Computed values

| Formula | System | Method | Remark | Result |
|---|---|---|---|---|
| an O vacancy with added NH near the interface of amorphous Al2O3 on amorphous InGaZnO4 | 2.0 Å into the amorphous Al2O3 from interface 1 | TASK | one site in one model; the glass itself may hold the carrier; includes a wider rearrangement of the stack; the same calculation in HSE06 missed its lab check | transition level above valence band of amorphous InGaZnO4 (+3/+2) 0.28 eV; transition level above valence band of amorphous InGaZnO4 (+2/0) 0.72 eV |
| B replacing Si, with added H, close to the interface of the a-SiO2/a-InGaZnO4 heterostructure, model no. 2 | d_int = 3.0 Å (in a-SiO2, from interface #1) | HISS | one site in one model; one charge is only metastable; the same calculation in HSE06 missed its lab check | transition level above valence band of amorphous InGaZnO4 (+1/0) -0.49 eV |